Calculated properties

formula & space group & system & method & remark & result & experimental value \\
\hline
ordered BeSiSb$_{0.5}$As$_{1.5}$ & C2 & - & HSE06 & - & optical absorption threshold at 10 per micron 2.993 eV; reflectance (589 nm) 29.90 %; RI at 589 nm 3.413; imaginary refractive index (589 nm) 0.014; RI at 193 nm 1.972; imaginary refractive index (193 nm) 2.902 & - \\
Pb4H6Cl10Si4 & P-1 & at 4.5 GPa & r2SCAN+rVV10 & - & mean atomic volume 19.5 Å³ per atom & - \\
MnFe3Ga4 & R3 & - & PBEsol+DMFT & - & calculated band-gap energy 0.00 eV & - \\
corundum-type V$_{2}$O$_{3}$ & - & - & HSE06 & doubtful: it includes the strain energy of another functional's geometry & ΔH$_{f}$ -2.81 eV atom⁻¹ & formation enthalpy -1218.8 kJ/mol (hexagonal, 298 K) \\
ordered Cd$_{0.6}$Zn$_{0.4}$S$_{0.4}$Te$_{0.6}$ & Imm2 & - & PET-MAD-S 1.6 (machine-learned potential) & - & ΔH$_{f}$ -0.67 eV atom⁻¹ & - \\
SnIn$_{2}$C & P6$_{3}$/mmc & - & PBEsol & - & mean atomic volume 19.5 Å³ per atom & - \\
ZrAl3-type Pd3In & I4/mmm & +1.5% uniaxial strain along [001] & HSE06 & - & calculated band-gap energy 0.00 eV & - \\
ordered TiTa$_{0.5}$Nb$_{0.5}$NiSi$_{5}$ & I4/mmm & - & SevenNet-l3i5 (machine-learned potential) & - & ΔH$_{f}$ -0.37 eV atom⁻¹ & - \\